formula  space group  method  remark  energy of mixing from MgIn2Sb and MgIn2As in the Cm structure [meV/atom]
Mg4In8Sb3As  Cm, No. 8  PET-OMat-S (machine-learned potential)  doubtful: the cell and its end members may not have kept one structure  1.577